Calculated properties

With rev-vdW-DF2, we obtain for a pseudomorphic Rh overlayer on Al(111) (remark: the same calculation in r2SCAN+rVV10 missed its lab check on wetting) an energy per atom to add monolayer 1 from the unstrained bulk metal (negative if it wets) of -0.43 eV, an energy per atom to add monolayer 2 from the unstrained bulk metal of 0.61 eV, an energy per atom to add monolayer 3 from the unstrained bulk metal of 0.06 eV, a change in surface energy from the first monolayer, against the bulk metal of -0.98 J/m², a binding energy per atom of the first monolayer against free atoms (positive if bound) of 6.55 eV and an energy per atom to bury the first monolayer under the substrate's top layer of -0.96 eV.
Calculations on an In atom (bonded to 6 O at 2.03 to 2.40 Å) in amorphous oxide with a metal composition of In:Ga:Zn = 2:1:1 (undefected host, quenched structure no. 4) with r2SCAN with semicore states (remark: such values missed their lab check, which had only other elements; a learned potential made the glass) yield a quadrupole coupling C_Q of ¹¹⁵In of 325 MHz.
Calculations on the gas-phase dissociative electron attachment e⁻ + IrMeCl2 → IrCl2⁻ + CH3 with B2GP-PLYP-D3(BJ)//ωB97X-D3(BJ) (remark: not checked against measurements) yield a thermochemical threshold energy at 0 K of -0.68 eV.
With ωB97M-V//ωB97X-D3(BJ), we obtain for gaseous GeCl3(dmae) (name: trichloro(2-dimethylaminoethoxy)germane) a N 2p share of the orbital emptied by vertical ionization of 49 %, a Cl 3p share of the orbital emptied by vertical ionization of 16 %, a H 1s share of the orbital emptied by vertical ionization of 14 %, a O 2p share of the orbital emptied by vertical ionization of 9 %, a C 2p share of the orbital emptied by vertical ionization of 7 % and a root-mean-square radius of the orbital emptied by vertical ionization of 2.0 Å.
Calculations on an O vacancy near the Al₂O₃/4H-SiC(0001) interface (2.2 Å into amorphous Al₂O₃ from interface 2 (C face, (0001̄), of 4H-SiC), site bonded to 3 Al) with r2SCAN (remark: one site in one model; includes a wider rearrangement of the stack; not converged with the cell's size; a lower structure may be missing; the same calculation in HSE06 missed its lab check) yield an effective correlation energy U (charge +1) of 0.07 eV.
With r2SCAN+rVV10//rev-vdW-DF2, we obtain for the NH adsorbate layer on the Si termination of hexagonal MoSi₂(101̄1) (supercell area of 1.07 nm²) (remark: not checked against measurements; the surface itself rearranges) a mean formation energy per adsorbate (13.1 per nm², against NH3(g) and H2(g)) of -0.50 eV and a mean formation energy per adsorbate (15.9 per nm², against NH3(g) and H2(g)) of -0.43 eV.
With ωB97X-D3(BJ), we obtain for the reactant complex of the gas-phase reaction Al(CH3CH(CH3)O)(CH3)2 + Si(OCH3)(OSiH3)3 → Al(OSi(OSiH3)3)(CH3CH(CH3)O)(CH3) + C2H6 (singlet; second reactant: a molecular model of a methoxy group; surface modeled: silica) a Al-C distance (bond that the reaction breaks) of 1.96 Å, a Al-C Mayer bond order (bond that the reaction breaks) of 1.17, a C-O distance (bond that the reaction breaks) of 1.44 Å, a C-O Mayer bond order (bond that the reaction breaks) of 0.83, a Al-O distance (bond that the reaction forms) of 1.95 Å and a Al-O Mayer bond order (bond that the reaction forms) of 0.45.
Calculations on bis(ethylcyclopentadienyl)ruthenium adsorbed on a full inhibitor layer of acetylacetone (enol) (bound by Hacac + OH* → C5H7O2* + H2O; 3.6 per nm²) on a-Al₂O₃ with a surface OH coverage of 7.2 per nm² (surface cell area 1.11 nm²) with HSE06-D3(BJ)//r2SCAN+rVV10 (remark: not checked against measurements; crowded by its periodic images; one patch of a glass that a learned potential made; the slab has a lower form) yield a molecular adsorption energy (negative if bound) of -0.76 eV.